Simulation summary

* the reaction Ir(Me-amd)(CO)2* + H* → Ir(CO)2* + HMe-amd* on Al/Ir-terminated IrAl(110), HMe-amd: N,N'-dimethylacetamidine, Me-amd: N,N'-dimethylacetamidinate: harmonic transition-state theory on RPBE//rev-vdW-DF2 (remark: the saddle is only one stage's, and another may be higher; DFT didn't follow the whole path) log10(kf/s⁻¹) at 200 °C, per site at unit coverages 3.2, log10(kf/s⁻¹) at 300 °C, per site at unit coverages 4.9, log10(kf/s⁻¹) at 400 °C, per site at unit coverages 6.1, log10 of the backward rate constant in site⁻¹ s⁻¹ at 300 °C and unit coverages 6.7
* the reaction CH2NH* → CH2N* + H* on Al/Rh-terminated RhAl(110): harmonic transition-state theory on r2SCAN+rVV10//rev-vdW-DF2 (remark: the same calculation in rev-vdW-DF2 missed its lab check on barriers) log10(kf/s⁻¹) at 200 °C 6.1, log10(kf/s⁻¹) at 300 °C 7.4, log10(kf/s⁻¹) at 400 °C 8.3, log10 of the backward rate constant in site⁻¹ s⁻¹ at 300 °C and unit coverages 2.0, base-10 logarithm of the reactive sticking coefficient at 300 °C 0.0
* reaction H2* → 2 H* on Si-terminated hexagonal MoSi2(10-11): harmonic transition-state theory on r2SCAN+rVV10//rev-vdW-DF2 (remark: the same calculation in rev-vdW-DF2 missed its lab check on barriers) log10(kf/s⁻¹) at 200 °C 3.7, log10(kf/s⁻¹) at 300 °C 4.7, log10(kf/s⁻¹) at 400 °C 5.3, log10 of the backward rate constant in site⁻¹ s⁻¹ at 300 °C and unit coverages -1.1, base-10 logarithm of the reactive sticking coefficient at 300 °C -6.7
* surface reaction Al(CH3CH(CH2)CH3)F(ads) → AlF(ads) + CH3CH(CH2)CH3(ads) on Al-terminated γ-TiAl(110): harmonic transition-state theory on RPBE//rev-vdW-DF2 log10(kf/s⁻¹) at 200 °C 6.9, log10(kf/s⁻¹) at 300 °C 7.9, log10(kf/s⁻¹) at 400 °C 8.6, log10 of the backward rate constant in site⁻¹ s⁻¹ at 300 °C and unit coverages 11.2
* surface dissociation step SiH3CH2CHCH2* + * → SiH2CH2CHCH2* + H* on Co/Si-terminated CoSi(100): harmonic transition-state theory on rev-vdW-DF2 (remark: this method missed its lab check on barriers; the barrier may be too low, as DFT didn't follow the whole path; it probably has a faster way to split) log10(kf/s⁻¹) at 200 °C 10.8, log10(kf/s⁻¹) at 300 °C 11.2, log10(kf/s⁻¹) at 400 °C 11.4, log10 of the backward rate constant in site⁻¹ s⁻¹ at 300 °C and unit coverages 7.1, base-10 logarithm of the reactive sticking coefficient at 300 °C 0.0
* splitting of CHCHCCHC* into co-products CHCCHC* and CH* on the (111) face of nickel: harmonic transition-state theory on optB88-vdW//rev-vdW-DF2 (remark: the same calculation in rev-vdW-DF2 missed its lab check on barriers; the barrier may be too low, as DFT didn't follow the whole path) log10(kf/s⁻¹) at 200 °C 0.1, log10(kf/s⁻¹) at 300 °C 2.4, log10(kf/s⁻¹) at 400 °C 4.0, log10 of the backward rate constant in site⁻¹ s⁻¹ at 300 °C and unit coverages 3.7
* TiF4* + H* → TiF3* + HF* on the Si-terminated C49-TiSi2(021) surface (lattice parameters a < c < b): harmonic transition-state theory on r2SCAN+rVV10//rev-vdW-DF2 (remark: the same calculation in rev-vdW-DF2 missed its lab check on barriers; only an estimate, as no saddle converged) log10(kf/s⁻¹) at 200 °C, per site at unit coverages -6.2, log10(kf/s⁻¹) at 300 °C, per site at unit coverages -2.8, log10(kf/s⁻¹) at 400 °C, per site at unit coverages -0.4
* elementary step SiI3OCH3* + * → SiI2OCH3* + I* on TaSi2(10-12) with Si termination: harmonic transition-state theory on RPBE//rev-vdW-DF2 (remark: the reactant is unbound in this method, so this means little) log10(kf/s⁻¹) at 200 °C 9.5, log10(kf/s⁻¹) at 300 °C 10.1, log10(kf/s⁻¹) at 400 °C 10.5
* elementary step *NO → *N + *O on the Si-terminated (10-12) surface of NbSi2: harmonic transition-state theory on RPBE//rev-vdW-DF2 (remark: the surface itself rearranges) log10(kf/s⁻¹) at 200 °C 10.3, log10(kf/s⁻¹) at 300 °C 10.9, log10(kf/s⁻¹) at 400 °C 11.2, log10 of the backward rate constant in site⁻¹ s⁻¹ at 300 °C and unit coverages -15.9
* the reaction MoO2(acac)2* → MoO2(CH3C(O)CC(CH3)O)(acac)* + H* on Mo(110), acac: acetylacetonate: harmonic transition-state theory on RPBE//rev-vdW-DF2 log10(kf/s⁻¹) at 200 °C 6.6, log10(kf/s⁻¹) at 300 °C 7.7, log10(kf/s⁻¹) at 400 °C 8.5, base-10 logarithm of the reactive sticking coefficient at 300 °C 0.0
* surface reaction HCOOH_ads → HCOO_ads + H_ads on single-crystal Ru(10-11): harmonic transition-state theory on optB88-vdW//rev-vdW-DF2 (remark: the same calculation in rev-vdW-DF2 missed its lab check on barriers) log10(kf/s⁻¹) at 200 °C 11.8, log10(kf/s⁻¹) at 300 °C 12.3, log10(kf/s⁻¹) at 400 °C 12.7, log10 of the backward rate constant in site⁻¹ s⁻¹ at 300 °C and unit coverages 1.3, base-10 logarithm of the reactive sticking coefficient at 300 °C 0.0
* surface reaction Al(CH3)3F* + TaF4* ⟶ Al(CH3)2F* + Ta(CH3)F4* on the Al-terminated Al3Ta(110) slab: harmonic transition-state theory on optB88-vdW//rev-vdW-DF2 (remark: the same calculation in rev-vdW-DF2 missed its lab check on barriers; the saddle is only one stage's, and another may be higher; DFT didn't follow the whole path) log10(kf/s⁻¹) at 200 °C, per site at unit coverages 6.3, log10(kf/s⁻¹) at 300 °C, per site at unit coverages 7.3, log10(kf/s⁻¹) at 400 °C, per site at unit coverages 8.0, log10 of the backward rate constant in site⁻¹ s⁻¹ at 300 °C and unit coverages 7.5
* splitting of an adsorbed C2H6 molecule into 2 CH3 adspecies on Al/Ni-terminated NiAl(110): harmonic transition-state theory on optB88-vdW//rev-vdW-DF2 (remark: the same calculation in rev-vdW-DF2 missed its lab check on barriers; the surface itself rearranges) log10(kf/s⁻¹) at 200 °C -18.2, log10(kf/s⁻¹) at 300 °C -13.1, log10(kf/s⁻¹) at 400 °C -9.5, log10 of the backward rate constant in site⁻¹ s⁻¹ at 300 °C and unit coverages -1.9, base-10 logarithm of the reactive sticking coefficient at 300 °C -24.9
* the reaction Ir(acac)3* → Ir(acac)2* + acac* on Ir(211), acac: acetylacetonate: harmonic transition-state theory on rev-vdW-DF2 (remark: this method missed its lab check on barriers; DFT didn't follow the whole path) log10(kf/s⁻¹) at 200 °C 1.1, log10(kf/s⁻¹) at 300 °C 3.3, log10(kf/s⁻¹) at 400 °C 4.9, log10 of the backward rate constant in site⁻¹ s⁻¹ at 300 °C and unit coverages -27.6, base-10 logarithm of the reactive sticking coefficient at 300 °C 0.0
* the reaction N(CH3)3* → CH3N(CH2)CH3* + H* on Rh(111): harmonic transition-state theory on RPBE//rev-vdW-DF2 log10(kf/s⁻¹) at 200 °C 5.2, log10(kf/s⁻¹) at 300 °C 6.6, log10(kf/s⁻¹) at 400 °C 7.5, log10 of the backward rate constant in site⁻¹ s⁻¹ at 300 °C and unit coverages 5.7, base-10 logarithm of the reactive sticking coefficient at 300 °C -10.1
* surface step CH3NCH2(ads) → CH3NCH(ads) + H(ads) on CsCl-structured RuSi(110) with mixed Ru/Si termination: harmonic transition-state theory on RPBE//rev-vdW-DF2 log10(kf/s⁻¹) at 200 °C 9.5, log10(kf/s⁻¹) at 300 °C 10.3, log10(kf/s⁻¹) at 400 °C 10.8, log10 of the backward rate constant in site⁻¹ s⁻¹ at 300 °C and unit coverages 7.9, base-10 logarithm of the reactive sticking coefficient at 300 °C -6.4
* CH* ⟶ C* + H* on Al3Ti(110) with Al termination: harmonic transition-state theory on r2SCAN+rVV10//rev-vdW-DF2 (remark: the same calculation in rev-vdW-DF2 missed its lab check on barriers) log10(kf/s⁻¹) at 200 °C 0.3, log10(kf/s⁻¹) at 300 °C 2.6, log10(kf/s⁻¹) at 400 °C 4.2, log10 of the backward rate constant in site⁻¹ s⁻¹ at 300 °C and unit coverages 9.2
* fragmentation of surface-bound SiH2N(C(CH3)(NCH(CH3)2))(CH(CH3)2) into surface-bound SiHN(C(CH3)(NCH(CH3)2))(CH(CH3)2) and one H adatom on silicon-terminated CoSi2(111): harmonic transition-state theory on optB88-vdW//rev-vdW-DF2 (remark: the same calculation in rev-vdW-DF2 missed its lab check on barriers) log10(kf/s⁻¹) at 200 °C 6.9, log10(kf/s⁻¹) at 300 °C 7.9, log10(kf/s⁻¹) at 400 °C 8.7, log10 of the backward rate constant in site⁻¹ s⁻¹ at 300 °C and unit coverages 7.0
* elementary step SiHF3* + * → SiHF2* + F* on Mo3Si(110) with Si termination: harmonic transition-state theory on RPBE//rev-vdW-DF2 log10(kf/s⁻¹) at 200 °C 6.0, log10(kf/s⁻¹) at 300 °C 7.3, log10(kf/s⁻¹) at 400 °C 8.2, log10 of the backward rate constant in site⁻¹ s⁻¹ at 300 °C and unit coverages 5.9, base-10 logarithm of the reactive sticking coefficient at 300 °C -8.4
* dissociation of adsorbed MoO2Br into adsorbed MoOBr and O on Mo/N-terminated β-Mo2N(001): harmonic transition-state theory on optB88-vdW//rev-vdW-DF2 (remark: the same calculation in rev-vdW-DF2 missed its lab check on barriers) log10(kf/s⁻¹) at 200 °C 2.6, log10(kf/s⁻¹) at 300 °C 4.5, log10(kf/s⁻¹) at 400 °C 5.8, log10 of the backward rate constant in site⁻¹ s⁻¹ at 300 °C and unit coverages 6.4
* surface reaction N(CH3)2_ads → CH3NCH2_ads + H_ads on single-crystal W(110): harmonic transition-state theory on r2SCAN+rVV10//rev-vdW-DF2 (remark: the same calculation in rev-vdW-DF2 missed its lab check on barriers) log10(kf/s⁻¹) at 200 °C 8.6, log10(kf/s⁻¹) at 300 °C 9.3, log10(kf/s⁻¹) at 400 °C 9.8, log10 of the backward rate constant in site⁻¹ s⁻¹ at 300 °C and unit coverages -1.6
* reaction Co(EtCp)2* → Co(cyclo[C(CHCH3)CHCHCHCH])(EtCp)* + H* on Co(0001): harmonic transition-state theory on optB88-vdW//rev-vdW-DF2 (remark: the same calculation in rev-vdW-DF2 missed its lab check on barriers) log10(kf/s⁻¹) at 200 °C 6.2, log10(kf/s⁻¹) at 300 °C 7.4, log10(kf/s⁻¹) at 400 °C 8.3, log10 of the backward rate constant in site⁻¹ s⁻¹ at 300 °C and unit coverages 1.9, base-10 logarithm of the reactive sticking coefficient at 300 °C 0.0
* the reaction Ti(NH2)Cl* → Ti(NH)Cl* + H* on N/Ti-terminated TiN(100): harmonic transition-state theory on r2SCAN+rVV10//rev-vdW-DF2 (remark: the same calculation in rev-vdW-DF2 missed its lab check on barriers; the barrier may be too low, as DFT didn't follow the whole path) log10(kf/s⁻¹) at 200 °C 5.2, log10(kf/s⁻¹) at 300 °C 6.5, log10(kf/s⁻¹) at 400 °C 7.5, log10 of the backward rate constant in site⁻¹ s⁻¹ at 300 °C and unit coverages 9.9
* the reaction HCl* + O* → OH* + Cl* on Al-terminated RuAl(100): harmonic transition-state theory on r2SCAN+rVV10//rev-vdW-DF2 (remark: the same calculation in rev-vdW-DF2 missed its lab check on barriers) log10(kf/s⁻¹) at 200 °C, per site at unit coverages 12.0, log10(kf/s⁻¹) at 300 °C, per site at unit coverages 12.2, log10(kf/s⁻¹) at 400 °C, per site at unit coverages 12.4, log10 of the backward rate constant in site⁻¹ s⁻¹ at 300 °C and unit coverages -3.7